First-principles data

We ran AM05 on a trigonal InGa2SbAs2(11-20) slab (space group P3m1) (6.4 Å film) and found that its E_vac − E_VBM is 4.80 eV.
We ran PW91 on a sheet of GeBiSbSe4 (space group R3m) (1 layer) (remark: doubtful) and found that its E_vac − E_CBM is 5.70 eV.
We ran GGA-PBEsol on an orthorhombic WSiC2(010) slab (space group Pmn21) (19.9 Å film) and found that its calculated bandgap energy is 0.00 eV.
When the (100) surface of SnP (space group I4mm) (7.6 Å film) is calculated with PW91, the workfunction is 4.65 eV.
We ran GGA-PBEsol on the (110) surface of CuInTe2 (space group I-42d) (8.7 Å film) and found that its E_vac − E_CBM is 3.94 eV.
When a neutral Te vacancy (next to 6 Ge) in trigonal ScGe2SbTe5 (space group P3m1) (36-atom cell, from the pure elements) is calculated with LDA (remark: doubtful: it includes the strain energy of another functional's geometry), the formation enthalpy is 2.74 eV.
When a trigonal Hf4Al2CN(11-20) slab (space group P-3m1) (8.0 Å film) is calculated with GGA-PBEsol, the surface energy σ is 2.39 J/m^2.
We ran MACE-MPA-0 (machine-learned potential) on substitutional Cl on the Te site (site 2 of 2) in trigonal Hf4TaS6Te4 (space group P-3m1) (1 in 16) (remark: doubtful: it includes the strain energy of another functional's geometry) and found that its substitutional energy is -1.50 eV.
When substitutional Br on the S site in a sheet of ordered Ta2Se0.5S0.5 (1 in 4) is calculated with PET-OMat-S (machine-learned potential), the substitutional energy is 1.13 eV.
We ran RPBE on the (010) facet of orthorhombic BiSeI (bismuth selenoiodide) (space group Pnma) (6.3 Å film) and found that its E_vac − E_VBM is 5.28 eV. As measured, BiSeI (Pnma) has an ionisation energy of 6.3 eV (approximate, BiOI contamination on sample surface).
We ran HSEsol on a tetragonal ordered Sr0.5Ba0.5H2(101) slab (space group P4/mmm) (14.1 Å film) and found that its E_vac − E_VBM is 4.60 eV.
We ran GGA-PBEsol on a monoclinic ordered NbAs0.5P0.5(010) slab (space group Pc) (9.6 Å film) and found that its workfunction is 3.94 eV.
When a rock-salt hafnium monocarbide(001) slab (11.5 Å film) is calculated with rev-vdW-DF2, the density of states N(E) averaged over approximately EF ± 0.2 eV is 0.148 states/eV per atom.
We ran r²SCAN on tetragonal TaP4 (space group P4/mmm) and found that its density of states N(E) averaged over approximately EF ± 0.2 eV is 0.388 states/eV per atom.
We ran GGA-PBEsol on an orthorhombic NbMo5(010) slab (space group Cmmm) (4.5 Å film) and found that its workfunction is 4.54 eV.
We ran vdW-DF-cx on an atomically thin sheet of orthorhombic Sb2Se3 (antimony(III) selenide) (space group Pnma) (2 layers) and found that its E_vac − E_CBM is 4.36 eV. In experiments on Sb2Se3 (Pnma), the electron affinity is 4.15 eV.
When a neutral In vacancy in monoclinic InGa2P3 (space group P21) (24-atom cell, from the pure elements) is calculated with LDA (remark: doubtful: it includes the strain energy of another functional's geometry), the formation enthalpy is 4.14 eV.
When tetragonal ordered PbSe0.125S0.375Te0.5 (space group I4/mmm) is calculated with HSE06 (remark: doubtful: it includes the strain energy of another functional's geometry), the E_mix (ref. Pb2SeTe and Pb2STe, both P4/mmm) is -0.355 meV per atom.
We ran GGA-PBEsol on substitutional Nb on the Mo site (site 1 of 4) in orthorhombic TiMo7 (space group Cmmm) (3.57% Nb) and found that its density of states N(E) averaged over approximately EF ± 0.4 eV is 0.579 states/eV per atom.
We ran GGA-PBE on Pd substituting for Rh in RhPt2 (space group P-3m1) (under +1.5% of biaxial strain in the (0001) plane ({111} on the underlying cubic axes), 25% Pd) and found that its density of states N(E) averaged over approximately EF ± 0.4 eV is 1.665 states/eV per atom.
When substitutional Pb on the In site in trigonal ordered In0.5Al0.5P (space group P3m1) (25% Pb) is calculated with revPBE, the calculated widest band gap in the vicinity of the Fermi level is 0.281 eV and the calculated ε(lowest unoccupied) − ε(highest occupied) is 0.000 eV. As measured, In0.5Al0.5P (alloy, F-43m) has a smallest direct gap of 2.61 eV (film, 6e+17 carriers per cm³, p-type cladding layer in laser structure, photoreflectance).
When trigonal HgGeNAs (space group P3m1) is calculated with GGA-PBE, the a is 3.852 Å, the lattice parameter c is 6.438 Å, the crystal density is 7.270 g/cm3, the mean nearest-neighbor separation is 2.130 Å and the shortest interatomic distance d_min is 1.838 Å.
We ran GGA-PBE on the (110) surface of ScInN2 (space group P4/mmm) (11.4 Å film) and found that its E_vac − E_VBM is 3.77 eV.
We ran GGA-PBE on a neutral Ge interstitial in diamond-cubic Ge (space group Fd-3m) (32-atom cell, from the pure elements) (remark: doubtful: it includes the strain energy of another functional's geometry) and found that its formation enthalpy is 3.98 eV.